Crystal & Space group & Functional & Calculated smallest direct gap [eV] \\
\hline
CaMgS$_{2}$ & P4/mmm & r2SCAN+D4 & 3.025 \\